Simulation summary

SiH2(NEt2)2 adsorbed on bare NiSi(010), in the setting Pnma, whose b is the shortest axis, coverage 0.44 per nm², intact | rev-vdW-DF2 (remark: the thin slab distorts; the surface is metastable, as it has a lower form) | shortest adsorbate–surface Si–Ni distance: 2.25 Å